According to r2SCAN+rVV10, TlPb₂Cl₆ (P4₂/mnm, tetragonal) has a net moment of 0.0 μB per atom.
At the r2SCAN level, Na₂LiNp₃S₆ (C2/m, monoclinic) shows a net moment of 0.0 μB per atom.
According to r2SCAN, AmIrIn (P6̄2m, hexagonal) has a net moment of 0.0 μB per atom.
At the r2SCAN level, Ni2SeS (Cmm2) shows a net moment of 0.0 μB per atom.